First-principles data

## sodium bismuth sulfide [C2/m], neutral bismuth monovacancy (VBi)
r²SCAN+rVV10 with the RPA's correction results
energy of a vacancy of Bi with the RPA's correction: 3.47 eV